Calculated properties

DFT (PBEsol) gives the band of the Si-O stretch of OH bonded to Si (mixed with the motion of the slab's own bonds; 2 modes per cell) at the reacting site before the step O-HfBr3* + H → O-HfBr2* + HBr (earlier: HfBr4 binds at O-H and loses Br as HBr) on α-cristobalite SiO2(101) surface with 4.9 single silanol groups per nm² (1.6 nm² cell) (remark: not checked against measurements; rough, from few k-points) a per-cell infrared absorption intensity summed over x and y in the surface plane of 78 km/mol.